Calculated properties

r2SCAN+rVV10 gives PbLaO<sub>5</sub>N in Cm an effective electron mass in the b direction of 2.1 mₑ, an effective mass m<sub>n</sub>* for electrons 17° away from [101] of 5.6 mₑ and an effective mass of electrons at an angle of 27° to the crystallographic c axis of 6.6 mₑ.

DFT (r2SCAN) predicts that La2CuPtO6 in P21/c has a m<sub>e</sub>* at 14° from the ab-plane normal of 2.1 mₑ, an effective electron mass in the b direction of 2.5 mₑ and an effective mass m<sub>n</sub>* for electrons 14° away from the a axis of 3.5 mₑ.

DFT (r2SCAN) predicts that IrSrF<sub>6</sub> in R-3 has an ab-plane effective electron mass of 22 mₑ and an electron effective mass along the c axis of 11 mₑ.

r2SCAN+rVV10 predicts that SrKBr<sub>3</sub> in R-3 has an ab-plane effective electron mass of 0.39 mₑ and an electron effective mass along the c axis of 0.41 mₑ.